Simulation summary

## NaCl-type neptunium monotelluride
LDA+SOC results
calculated E$_{gap}$: 0.00 eV

## CrHf$_{6}$Sn$_{2}$ (P$\bar{6}$2m), (10$\bar{1}$0) in-plane biaxial strain of +3.6%, no out-of-plane cell relaxation
r2SCAN results
calculated E$_{gap}$: 0.00 eV

## Nb3Co2Mo2 (R-3m)
HISS results
calculated E$_{gap}$: 0.00 eV

## Xe (xenon) (Fm$\bar{3}$m), under an applied pressure of 4.5 GPa
TM results
electron band mass: 0.46 mₑ